{"compound": "Rh2MoWO10", "space_group": "Pmm2", "method": "PBEsol", "remark": "doubtful: the cell and its end members may not have kept one structure", "energy of mixing from RhMoO5 and RhWO5 in the Pmma structure [meV/atom]": -1.195}